| Formula | System | Functional | Remark | Quadrupole interaction constant C_Q of the ⁷¹Ga nucleus [MHz] | EFG tensor asymmetry |
|---|---|---|---|---|---|
| amorphous InGaZnO4 of low density (5.24 g/cm³) | Ga atom (bonded to 4 O; 2.79 Å from the defect) at an O vacancy holding one H (charge -1; as H on metal; the missing O was bonded to 2 In and 2 Zn; nearest metals In at 1.7 Å, Zn at 1.8 Å, In at 2.1 Å, Zn at 2.3 Å and Ga at 3.4 Å) | r2SCAN | such values missed their lab check; a learned potential made the glass; it may ionize in a larger cell; metals trap two of the electrons, and in HSE06 such forms are almost never as stable as charge +1 | 15.2 | 0.43 |